DFT results

BaPd2InGa (P4/nmm) was studied in r²SCAN, where its ratio of absorption cross-section to particle volume for a small sphere suspended in water at wavelengths of 400 to 700 nm equals 33 μm²/μm³ and its ratio of absorption cross-section to particle volume for a small sphere suspended in water at wavelengths of 700 to 1350 nm equals 4.6 μm²/μm³.
tetragonal InPd14Y (P4/mmm, tetragonal) was studied in r²SCAN, where its L* (CIELAB colour) equals 82, its CIELAB red-green coordinate a* equals 2, its CIELAB b* equals 4 and its chroma C* equals 4.
Within r²SCAN, Sr2LaOsO6 (P21/c) is found to have a ΔHf of -2.65 eV/atom.
tetragonal CsNaS2H2 (I4/m, tetragonal) was studied in r²SCAN, where its average net Bader charge per Cs atom equals 0.81 e, its average net Bader charge per Na atom equals 0.86 e, its average net Bader charge per H atom equals -0.07 e and its average net Bader charge per S atom equals -0.77 e.
hexagonal Bi2IrHf6 (P-62m, hexagonal) was studied in r²SCAN, where its average atomic basin volume of hafnium from Bader analysis equals 17.9 Å3, its average atomic basin volume of iridium from Bader analysis equals 27.6 Å3 and its average atomic basin volume of bismuth from Bader analysis equals 30.9 Å3.
Within r2SCAN+rVV10, Sn4As3Se (Cmmm) is found to have a L* (CIELAB colour) of 87, a CIELAB red-green coordinate a* of -2, a CIELAB b* of 1 and a chroma C* of 3.
Within r²SCAN, rhombohedral Sc8C3O (R-3m, rhombohedral) is found to have an intraband plasma frequency of 2.85 eV, a square root of the mean-square Fermi velocity of 3.28 ×10⁵ m/s, a ρ0 × λ of 19.8 ×10⁻¹⁶ Ω m², an ωp,min of 1.49 eV, a ħω_p (max) of 3.33 eV and a ρλ product along the best axis of 14.5 ×10⁻¹⁶ Ω m².
Within r²SCAN, triclinic In2Au3Ag4 (P-1, triclinic) is found to have a per-atom electron population of the occupied Ag(4d) states of 9.8, an occupied Ag 4d band center relative to the Fermi level of -4.99 eV, a per-atom electron population of the occupied Au(5d) states of 9.7, an occupied Au 5d band center relative to the Fermi level of -4.70 eV, a per-atom electron population of the occupied In(5s) states of 1.3 and an occupied In 5s band center relative to the Fermi level of -6.08 eV.
Within r²SCAN, ThCr2Si2 (I4/mmm) is found to have an absolute value of eQV_zz/h at the chromium nucleus of 6.63 MHz, a highest Cr NQR frequency of 3.32 MHz, a Vzz at the Si nucleus of 2.78 ×10²¹ V/m² and a quadrupole asymmetry parameter for silicon of 0.00.
LiCd2MoF8 (Cmmm) was studied in r2SCAN+U, where its electron effective mass mn* (density of states) equals 0.36 m_e, its 300 K effective density of conduction-band states NC equals 5.5e+18 per cm³, its energy distance to the next-lowest conduction band with the same spin orientation equals 2.17 eV, its energy separation to the opposite-spin conduction band minimum equals 0.15 eV, its effective mass (holes) equals 8.8 m_e and its mh* (DOS) equals 8.5 m_e.
Within r2SCAN+rVV10, monoclinic TcTl2I2Br4 (C2/m, monoclinic) is found to have a calculated band gap of 1.38 eV.
Within r²SCAN, VMnCoGa (P-43m) (remark: metallic, and in good metals electrons carry most of the heat) is found to have a B/G of 1.00, a longitudinal sound velocity of 5.33 km s⁻¹, a S-wave velocity VS of 3.49 km s⁻¹, an average speed of sound of 3.82 km s⁻¹, a Debye temperature of 493 K and a minimum lattice contribution to the thermal conductivity of 1.3 W m⁻¹ K⁻¹.